DFT results

2H-AlN, Si–Y complex (Si_Al–Y_Al), charge 0, spin 1/2, about C1 symmetry, nucleus: Si with 4 N at 1.76 to 1.87 Å, part of the defect and with the most spin by PBEsol on HSE06 geometries => Voronoi spin population of the atom 0.198 electrons
a single Ge adatom on Rh(100) by transition-state theory on RPBE with r2SCAN+rVV10's prefactor (remark: the same calculation in r2SCAN+rVV10 missed its lab check on barriers; the prefactor is assumed, and may be tenfold off) => single-path rate of place exchange between adatom and surface atom at 25 °C 2.8e-07 s⁻¹, single-path rate of place exchange between adatom and surface atom at 100 °C 0.0020 s⁻¹, single-path rate of place exchange between adatom and surface atom at 250 °C 51 s⁻¹, single-path rate of place exchange between adatom and surface atom at 400 °C 14000 s⁻¹